Simulation summary

formula, symmetry, system, method, typical Zn–Zn nearest-neighbor distance [Å], typical nearest-neighbor distance from Zn to Mo [Å], typical Mo–Mo nearest-neighbor distance [Å]
Mo, Im-3m, "randomly placed Zn atoms on Mo sites, 3.0 per 100 lattice sites", DFT-PBEsol, 5.30, 2.72, 2.68